## Ta3Se [P4/nmm]
r2SCAN+rVV10 results
rigidity modulus: 54 GPa
tensile modulus: 136 GPa

## InHf4S8 [P-3m1]
r2SCAN results
rigidity modulus: 17 GPa
tensile modulus: 42 GPa

## AgRu2O4 [Pnma]
r2SCAN results
rigidity modulus: 56 GPa
tensile modulus: 152 GPa

## triclinic TiNi8Rh3Pt5Zn2Al13 [No. 1]
r2SCAN results
rigidity modulus: 48 GPa
tensile modulus: 132 GPa